First-principles data

- orthorhombic CrWN2 in #25: r2SCAN (remark: doubtful) density of states within about 0.2 eV of the Fermi level 0.623 states/eV per atom, mean Fermi velocity 3.340 10⁵ m/s
- trigonal GeTaCSn in #156, under 3 GPa: PBE density of states within about 0.2 eV of the Fermi level 0.640 states/eV per atom